{"formula": "In2Te3", "sg": "Cm", "measured": "In2Te3 (F-43m): smallest direct gap 1.14 eV (298 K); In2Te3 (sphalerite, F-43m): band gap 1.04 eV", "xc": "r2SCAN+rVV10", "calculated direct band gap [eV]": 0.86, "calculated band gap in the presence of spin-orbit coupling [eV]": 0.30}